First-principles data

tetragonal Ag2 Cs2 Te4 Ti1 (P4$_2$/mcm) by GGA-PBEsol → ρ 5.601 g cm⁻³, mean nearest-neighbour (NN) spacing 2.930 angstrom, cell parameter a 6.413 angstrom, c-axis length 14.99 angstrom, mean distance d$_{avg}$ of the 3 nearest atoms from the Te site 2.718 angstrom
monoclinic Ir1 Pd1 Pt2 Si4 (Pm) by GGA-PBEsol → ρ 11.41 g cm⁻³, mean nearest-neighbour (NN) spacing 2.407 angstrom, cell parameter a 5.476 angstrom, lattice parameter b 3.558 angstrom, c-axis length 5.983 angstrom, β (conventional cell) 90.19 °
tetragonal Ni1 O1 (I-4m2) by GGA-PBE (remark: not the ground state) → ρ 5.624 g cm⁻³, mean nearest-neighbour (NN) spacing 1.940 angstrom, cell parameter a 3.332 angstrom, c-axis length 3.973 angstrom, mean distance d$_{avg}$ of the 4 nearest atoms from the Ni site 1.940 angstrom; vs experiment: Ni1 O1 (Fm-3m): density = 6.8 g/cm³ (theoretical density)
hexagonal S1 Te1 W1 (P6$_3$mc) by PBE+D3(BJ) → ρ 9.315 g cm⁻³, mean nearest-neighbour (NN) spacing 2.522 angstrom, cell parameter a 3.319 angstrom, c-axis length 12.84 angstrom, mean distance d$_{avg}$ of the 6 nearest atoms from the W site 2.571 angstrom
hexagonal Hf1 N2 Ta1 (P-6m2) by GGA-PBE → ρ 14.40 g cm⁻³, mean nearest-neighbour (NN) spacing 2.228 angstrom, cell parameter a 3.043 angstrom, c-axis length 5.574 angstrom, mean distance d$_{avg}$ of the 6 nearest atoms from the Ta site 2.214 angstrom
tetragonal As1 Eu1 P1 Pd2 (P4mm) by GGA-PBE → ρ 8.340 g cm⁻³, mean nearest-neighbour (NN) spacing 2.598 angstrom, cell parameter a 4.181 angstrom, c-axis length 5.362 angstrom, mean distance d$_{avg}$ of the 16 nearest atoms from the Eu site 3.302 angstrom
monoclinic Al2 P3 (C2/m) by GGA-PBEsol → ρ 2.581 g cm⁻³, mean nearest-neighbour (NN) spacing 2.312 angstrom, cell parameter a 5.506 angstrom, lattice parameter b 16.47 angstrom, c-axis length 4.266 angstrom, β (conventional cell) 102.2 °
trigonal Cd3 Mg3 S5 Se1 (P3m1) by r²SCAN → ρ 3.655 g cm⁻³, mean nearest-neighbour (NN) spacing 2.497 angstrom, cell parameter a 4.110 angstrom, c-axis length 20.17 angstrom, mean distance d$_{avg}$ of the 4 nearest atoms from the Cd site 2.554 angstrom